First-principles data

We ran r2SCAN+rVV10 on a Pca2_1 Hf₀.₅Zr₀.₅O₂ (101) slab in vacuum (16 cation layers) (spontaneous polarization along c, Hf/Zr/Hf/Zr plane sequence, bare slab) (remark: not checked against measurements; it may have no barrier to the lower form; only metastable) and found that its interlayer spacing between cation layers 7 and 8 (numbered from the positively polarized surface) is 1.838 Å, its interlayer spacing between cation layers 8 and 9 (numbered from the positively polarized surface) is 1.839 Å, its interlayer spacing between cation layers 9 and 10 (numbered from the positively polarized surface) is 1.837 Å, its interlayer spacing between cation layers 10 and 11 (numbered from the positively polarized surface) is 1.843 Å, its interlayer spacing between cation layers 11 and 12 (numbered from the positively polarized surface) is 1.842 Å and its interlayer spacing between cation layers 12 and 13 (numbered from the positively polarized surface) is 1.825 Å.
When a free-standing (001) film of 8 cation layers cut from polar orthorhombic (Pca21) ZrO2 (polar axis c, bare, faces named by its polarization as cut) is calculated with r2SCAN+rVV10 (remark: not checked against measurements; the film left that phase as it relaxed, and what it became depends on the search), the interlayer spacing between cation layers 7 and 8 (numbered from the positively polarized surface) is 2.730 Å.
When a Pca2_1 HfO₂ (101) slab in vacuum (8 cation layers) (polar axis along c, 1 NH₃ adsorbed on each surface per 36 Å² cell) is calculated with r2SCAN+rVV10 (remark: not checked against measurements; it may have no barrier to the lower form; only metastable), the interlayer spacing between cation layers 7 and 8 (numbered from the positively polarized surface) is 1.680 Å.